| formula | symmetry | system | theory | remark | result |
|---|---|---|---|---|---|
| Bi2AuY | - | (101) thin film, about 8 Å thick ({112} on the underlying tetragonal axes), with P for the outermost Bi | PBEsol | - | electron work function 4.20 eV |
| Sn3Pd2RuMg3 | P-62m, hexagonal | (10-10) face, 13.1 Å film | HISS | doubtful: it includes the strain energy of another functional's geometry | surface energy σ 1.10 J/m^2 |
| Sn2Au2CuAg | Cmme, orthorhombic | (010) face, 19.9 Å film | PBEsol | - | surface energy σ 0.79 J/m^2 |
| ReTe2 | P-1, triclinic | two-dimensional (2D) nanosheet, 2 layers | HSE06+D3 | - | computed E_gap 1.24 eV |